WSSe in Pmma
functional: rVV10
formation energy: -0.68 eV per atom

monoclinic Hf1 S2 Se4 Sn1 Zr1 in Cm
functional: N12
remark: doubtful: it includes the strain energy of another functional's geometry
formation energy: -0.98 eV per atom

LaPd2Ga2 in P4/nmm
functional: GGA-PBEsol
formation energy: -0.84 eV per atom

orthorhombic ordered Al0.5In0.5S in Pmn2_1
functional: GGA-PBEsol
formation energy: -0.69 eV per atom

YLu2Sc3Pd6 in Immm
functional: HSE06
formation energy: -1.03 eV per atom

orthorhombic La2 Se5 Sn1 in Pbam
functional: r2SCAN+SOC
remark: doubtful: it includes the strain energy of another functional's geometry
formation energy: -1.64 eV per atom

monoclinic Hf3 Na1 O6 in Cm
functional: SevenNet-0 (machine-learned potential)
formation energy: -3.11 eV per atom

monoclinic Ba2 La1 O6 Ta1 in C2/m
functional: SCAN
remark: doubtful: it includes the strain energy of another functional's geometry
formation energy: -3.44 eV per atom

LaCuAlSi2 in I-4m2
functional: mBEEF
remark: doubtful: it includes the strain energy of another functional's geometry
formation energy: -0.48 eV per atom

monoclinic Cs2 I5 Tl3 in C2/m
functional: r²SCAN
formation energy: -1.26 eV per atom

triclinic As3 Ga6 P1 Sb2 in P1
functional: PET-OMat-S (machine-learned potential)
formation energy: -0.26 eV per atom

tetragonal Ag2 Al1 Pd2 in I4/mmm
functional: r2SCAN+SOC
formation energy: -0.50 eV per atom

TiMo2NbTe4Se4 in Pm
functional: optB88-vdW
remark: doubtful: it includes the strain energy of another functional's geometry
formation energy: -0.57 eV per atom

Li2Cu2In8AsP3S8 in Pm
functional: PET-OMat-S (machine-learned potential)
formation energy: -0.54 eV per atom

Ta3NbO6 in P-1
functional: SevenNet-l3i5+D3(BJ) (machine-learned potential)
formation energy: -2.35 eV per atom

orthorhombic Mo1 W6 in Fmmm
functional: r2SCAN+SOC
formation energy: 0.01 eV per atom

triclinic As1 Cu1 O2 in P-1, atomically thin sheet, 1L
functional: MS1
remark: doubtful: it includes the strain energy of another functional's geometry
formation energy: -0.84 eV per atom

monoclinic Ag3 Au2 Pd2 in C2/m
functional: r2SCAN+SOC
remark: doubtful: it includes the strain energy of another functional's geometry
formation energy: -0.12 eV per atom

monoclinic Co1 Mo4 Ni3 Rh8 in Cm
functional: GGA-PBEsol
formation energy: -0.19 eV per atom

monoclinic O1 S1 Sb2 Se1 in C2/m
functional: r²SCAN
remark: doubtful: it includes the strain energy of another functional's geometry
formation energy: -0.69 eV per atom

brownmillerite-type Ca2Al2O5
functional: SevenNet-0 (machine-learned potential)
formation energy: -3.07 eV per atom
experiment: Ca2Al2O5 (phase not stated): formation enthalpy -704 kcal/mol, or -3.39 eV/atom (298 K)

tetragonal Ge2 Hf1 Ta2 in P4/mbm
functional: vdW-DF3-opt1
remark: doubtful: it includes the strain energy of another functional's geometry
formation energy: -0.45 eV per atom

Co10CuNi in Cm
functional: OFR2
remark: doubtful: it includes the strain energy of another functional's geometry
formation energy: 0.04 eV per atom

tetragonal Al1 Co2 Sb1 Ta2 in I-42d
functional: r2SCAN+rVV10
remark: doubtful: it includes the strain energy of another functional's geometry
formation energy: -0.35 eV per atom